{"formula": "monoclinic HfO2", "sg": "P21/c, No. 14", "case": "complex of an yttrium-for-hafnium substitution and a niobium-for-hafnium substitution", "xc": "hybrid DFT (HSE06)", "remark": "the host may rearrange around Y_Hf(+1)", "pairing energy (Fermi level at the host's own trapped hole's level, isolated defects minus complex) [eV]": 0.01}